## a-Al2O3 with OH coverage of 7.2 nm⁻², Si atom (bonded to 3 O and C) of intact adsorbed SiPh(OMe)3, θ = 0.45 nm⁻²
r²SCAN+rVV10 results
remark: one small patch, and a learned potential made the glass; the surface is metastable, as it has a lower form
shortest Si–O bond length: 1.62 Å
longest Si–O bond length: 1.70 Å
length of the Si–C bond: 1.84 Å
vertical distance above the highest heavy atom of the adsorbate-free surface: 0.9 Å